Formula & Case & Theory & Remark & Site-to-site standard deviation of the vertical transition level (+1 → +2) relative to the valence band maximum [eV] \\
\hline
a-Al$_{25}$O$_{62.5}$Si$_{12.5}$ & substitutional As impurity at the Al site & DFT-HSE06 & this method missed its lab check; a learned potential made the glass; HSE06 spreads holes too much in silica; often inside a band & 0.62 \\